DFT results

Te2O2I7Br (space group P1) by rVV10 (remark: doubtful) => hole effective mass (harmonic mean over directions) 0.763 m0
WZnAl2 (space group I-4m2) by DFT-HSE06 => average volume per atom 15 A^3/atom